Calculated properties

Q: What does the study of adsorption in HSE06+D4 (starting from r2SCAN's structures) give for a (107) slab of lanthanum palladium phosphide (La₃Pd₄P₄) (Immm)?
A: The hydrogen adsorption energy E_ads at the HSE06-D4 level is -1.11 eV, the sulfur adsorption energy E_ads at the HSE06-D4 level is -2.63 eV and the hydrogen adsorption energy minus sulfur adsorption energy using HSE06 with the D4 dispersion correction is 1.52 eV.